[PET-MAD-S 1.6 (machine-learned potential)] monoclinic Sn3Ge8Si3 (Cm), Ga at the Ge position (site 5 of 8), substituted fraction x = 1/16: energy of substitution = -0.24 eV
[BEEF-vdW] stannite CZGSe, Re at the Cu position, substituted fraction x = 1/8: energy of substitution = 2.99 eV